{"compound": "Li2Mg3SnP4", "space_group": "I-42m", "method": "r2SCAN meta-GGA", "shear elastic modulus [GPa]": 35, "Young's modulus of elasticity [GPa]": 87}
{"compound": "TaP", "space_group": "P63/mmc", "system": "(10-11) surface", "method": "r2SCAN meta-GGA", "work function Φ [eV]": 3.97}
{"compound": "Mo6AsTe6Br", "space_group": "R-3", "method": "r2SCAN+rVV10", "ΔHf [eV/atom]": -0.26}
{"compound": "La5RhTe4", "space_group": "R-3m", "method": "r2SCAN+rVV10", "bulk modulus [GPa]": 59}